DFT results

Ir2FeGa in P4/mmm
functional: DFT-r2SCAN
saturation magnetic polarisation J_s: 0.94 T
Fermi-level spin polarization: -44 %

Sc2Pd2Si in C2/c
functional: DFT-r2SCAN
bandwidth of hyperbolic dispersion: 0.00 eV
average interband ε₂ between 800 and 2500 nm: 39